Zr4Ni4LiAg [P4/m]
functional: HSE06 hybrid DFT
remark: doubtful: it includes the strain energy of another functional's geometry
energy of mixing from Zr2Ni2Ag and Zr2Ni2Li in the P4/mbm structure: -5.588 meV/atom